Computed values

LDA predicts that Hf₂PdAg in Fm-3m, No. 225 has an average DOS within approximately ±0.2 eV of the Fermi level of 1.005 states/eV per atom and an average Fermi velocity of 4.121 10⁵ m/s. LDA predicts that PtSeTe in C2/m, No. 12 ([010]–[001] shear strain: +1.5%) has an average DOS within approximately ±0.2 eV of the Fermi level of 0.405 states/eV per atom, a strain energy of 0.769 meV/atom and a tangential stress of 0.732 GPa. OFR2 predicts that Hf₂CrN in P6₃/mmc, No. 194 (remark: not the ground state) has an average DOS within approximately ±0.2 eV of the Fermi level of 0.575 states/eV per atom, a degree of spin polarisation around EF of 13.88 % and a largest atomic spin magnetic moment of 2.575 Bohr magnetons. LDA gives Ba2AgCu in R3m (-3% biaxial strain in the (11-20) plane, other dimensions held) an average DOS within approximately ±0.2 eV of the Fermi level of 0.531 states/eV per atom, an average Fermi velocity of 4.466 10⁵ m/s, a strain energy of 10.63 meV/atom and an average in-plane normal stress (+ tensile, − compressive) of -1.726 GPa.